DFT results

[ωB97M-V//r2SCAN+rVV10] amorphous HfO₂ with 6.7 OH/nm², HfCl4 adsorbed on a full inhibitor layer of bis(dimethylamino)dimethylsilane (bound by SiMe2(NMe2)2 + H* → SiC4H12N* + C2H7N; 1.7 per nm²), cell footprint 1.19 nm² (remark: not checked against measurements; includes a rearrangement of the surface; one patch of a glass that a learned potential made): molecular ΔE_ads (negative for binding) = -2.52 eV
[optB88-vdW//r2SCAN+rVV10] bare TiN(100), dicarbonyl(methylcyclopentadienyl)(nitrosyl)molybdenum adsorbed on a full inhibitor layer of acetylacetone (enol) (bound by Hacac → C5H7O2* + ½ H2; 3.4 per nm²), less one molecule per cell,, 1.78 nm² cell (remark: not checked against measurements; it binds more strongly between the inhibitors): molecular ΔE_ads (negative for binding) = -0.71 eV
[optB88-vdW//r2SCAN+rVV10] amorphous SiO2 with 4.1 OH per nm², MoOCl4 adsorbed on a full inhibitor layer of ethanol (bound by EtOH + OH* → C2H5O* + H2O; 3.4 per nm²), 1.45 nm² cell (remark: not checked against measurements; one patch of a glass that a learned potential made; the slab has a lower form): molecular ΔE_ads (negative for binding) = -0.86 eV
[optB88-vdW//r2SCAN+rVV10] clean Ru(0001), (cyclopentadienyl)tris(dimethylamido)hafnium adsorbed on a full inhibitor layer of benzaldehyde (bound by benzaldehyde → C7H5O* + ½ H2; 2.5 per nm²), cell footprint 1.57 nm² (remark: not checked against measurements): molecular ΔE_ads (negative for binding) = -1.18 eV
[rev-vdW-DF2//r2SCAN+rVV10] amorphous TiO₂ with 4.1 OH/nm², tricarbonyl(trimethylenemethane)ruthenium adsorbed on a full inhibitor layer of pyridine (bound by pyridine + H* → C5H6N*; 1.4 per nm²), cell footprint 1.46 nm² (remark: not checked against measurements; one patch of a glass that a learned potential made; the reference layer relaxed to a lower form): molecular ΔE_ads (negative for binding) = -0.61 eV
[optB88-vdW//r2SCAN+rVV10] H/Si(110) (1 H on each first-layer Si), PH3 adsorbed, cell footprint 1.25 nm² (remark: not checked against measurements): molecular ΔE_ads (negative for binding) = -0.21 eV
[ωB97M-V//r2SCAN+rVV10] bare amorphous Al₂O₃ surface, HfCl4 adsorbed on a full inhibitor layer of (dimethylamino)trimethylsilane (bound by SiMe3(NMe2) → SiC4H12N* + CH3*; 0.9 per nm²), cell footprint 1.11 nm² (remark: not checked against measurements; includes a rearrangement of the surface; one patch of a glass that a learned potential made): molecular ΔE_ads (negative for binding) = -2.76 eV
[ωB97M-V//r2SCAN+rVV10] a-Si₃N₄ with 4.3 NH₂/nm² and 4.3 NH/nm², (cyclopentadienyl)tris(dimethylamido)hafnium adsorbed on a full inhibitor layer of butanal (bound by butanal → C4H8O*; 0.9 per nm²), cell footprint 1.16 nm² (remark: not checked against measurements; one patch of a glass that a learned potential made; the slab has a lower form): molecular ΔE_ads (negative for binding) = -1.37 eV
[optB88-vdW//r2SCAN+rVV10] bare W(110), MoCl5 adsorbed on a full inhibitor layer of C6H6 (bound by C6H6 → C6H5* + ½ H2; 2.7 per nm²), less one molecule per cell,, 1.48 nm² cell (remark: not checked against measurements): molecular ΔE_ads (negative for binding) = -5.34 eV
[r2SCAN+rVV10] bare Mo(110), TiCl4 adsorbed, 1.12 nm² cell (remark: the adsorbed molecule has a nearly broken bond): molecular ΔE_ads (negative for binding) = -4.02 eV
[r2SCAN+rVV10] clean Cu(111), (cyclopentadienyl)tris(dimethylamido)hafnium adsorbed on a full inhibitor layer of hexanethiol (bound by HexSH → C6H13S* + ½ H2; 6.1 per nm²), less one molecule per cell,, cell footprint 1.48 nm² (remark: not checked against measurements): molecular ΔE_ads (negative for binding) = -0.60 eV